## SmAuGe [#186]
r²SCAN results
remark: metallic, and in good metals electrons carry most of the heat
K/G: 2.12
speed of longitudinal sound waves: 3.81 km/s
transverse speed of sound: 2.05 km/s
average sound speed v_avg: 2.29 km/s
T_D: 244 K
theoretical minimum κ_L: 0.56 W/mK

## yttrium selenite [#176]
r²SCAN results
K/G: 1.94
speed of longitudinal sound waves: 2.35 km/s
transverse speed of sound: 1.30 km/s
average sound speed v_avg: 1.45 km/s
T_D: 163 K
theoretical minimum κ_L: 0.39 W/mK

## VCo4Al5 [#123]
r²SCAN results
remark: metallic, and in good metals electrons carry most of the heat
K/G: 1.33
speed of longitudinal sound waves: 7.32 km/s
transverse speed of sound: 4.49 km/s
average sound speed v_avg: 4.96 km/s
T_D: 644 K
theoretical minimum κ_L: 1.7 W/mK

## GdWB4 [#55]
r²SCAN results
K/G: 1.10
speed of longitudinal sound waves: 7.08 km/s
transverse speed of sound: 4.54 km/s
average sound speed v_avg: 4.99 km/s
T_D: 673 K
theoretical minimum κ_L: 1.8 W/mK

## CaBi2O4 [#12]
r²SCAN results
K/G: 1.77
speed of longitudinal sound waves: 3.51 km/s
transverse speed of sound: 2.00 km/s
average sound speed v_avg: 2.22 km/s
T_D: 255 K
theoretical minimum κ_L: 0.62 W/mK

## BaSrAs2 [#8]
r²SCAN+rVV10 results
K/G: 1.87
speed of longitudinal sound waves: 3.67 km/s
transverse speed of sound: 2.05 km/s
average sound speed v_avg: 2.28 km/s
T_D: 217 K
theoretical minimum κ_L: 0.44 W/mK

## Sc4Co7Si6 [#229]
r²SCAN results
remark: metallic, and in good metals electrons carry most of the heat
K/G: 1.36
speed of longitudinal sound waves: 7.48 km/s
transverse speed of sound: 4.55 km/s
average sound speed v_avg: 5.03 km/s
T_D: 634 K
theoretical minimum κ_L: 1.7 W/mK

## LaMg2VN4 [#31]
r²SCAN results
K/G: 2.69
speed of longitudinal sound waves: 6.49 km/s
transverse speed of sound: 3.24 km/s
average sound speed v_avg: 3.63 km/s
T_D: 448 K
theoretical minimum κ_L: 1.2 W/mK

## LiAg3Ru2O6 [#12]
r²SCAN results
K/G: 3.35
speed of longitudinal sound waves: 4.89 km/s
transverse speed of sound: 2.26 km/s
average sound speed v_avg: 2.55 km/s
T_D: 329 K
theoretical minimum κ_L: 0.99 W/mK

## Na3PtH4 [#63]
r²SCAN results
remark: metallic, and in good metals electrons carry most of the heat
K/G: 1.77
speed of longitudinal sound waves: 3.40 km/s
transverse speed of sound: 1.93 km/s
average sound speed v_avg: 2.15 km/s
T_D: 264 K
theoretical minimum κ_L: 0.69 W/mK

## Mg3Ag4In [#166]
r²SCAN results
remark: metallic, and in good metals electrons carry most of the heat
K/G: 2.51
speed of longitudinal sound waves: 4.06 km/s
transverse speed of sound: 2.07 km/s
average sound speed v_avg: 2.32 km/s
T_D: 262 K
theoretical minimum κ_L: 0.66 W/mK

## Zr4BiAs2P [#187]
r²SCAN results
remark: metallic, and in good metals electrons carry most of the heat
K/G: 1.77
speed of longitudinal sound waves: 5.33 km/s
transverse speed of sound: 3.02 km/s
average sound speed v_avg: 3.36 km/s
T_D: 361 K
theoretical minimum κ_L: 0.82 W/mK